DFT results

| compound | case | theory | remark | log10 of the uptake rate ratio of Si3N4 to SiO2 at 150 °C | log10 of the uptake rate ratio of Si3N4 to SiO2 at 250 °C | log10 of the uptake rate ratio of Si3N4 to SiO2 at 350 °C |
|---|---|---|---|---|---|---|
| a-Si3N4 (4.3 NH2/nm², 4.3 NH/nm²) vs. a-SiO2 (4.1 OH/nm²) | initial uptake of bis(cyclopentadienyl)dimethylhafnium with no inhibitor, precursor partial pressure 10 Pa | transition-state theory on ωB97M-V//r2SCAN+rVV10 (no better than guessing on published processes) | r2SCAN+rVV10 missed its lab check on sticking probabilities; first steps on ideal surfaces, not a film's selectivity; one patch of a glass that a learned potential made; the slab has a lower form; this approach missed its lab check on selectivity | -9.0 | -8.4 | -7.6 |